Computed values

| Formula | Space group | Theory | Formation energy per atom [eV atom⁻¹] |
|---|---|---|---|
| cubic Fe2NiAl | F-43m, cubic | r²SCAN | -0.29 |
| rhombohedral Ac2NiCoO6 | R-3, rhombohedral | HSE | -2.40 |
| hexagonal LaCu2Zn3 | P6/mmm, hexagonal | r²SCAN | -0.31 |
| Ca5Mg12Al12 | I-43m | r²SCAN | -0.16 |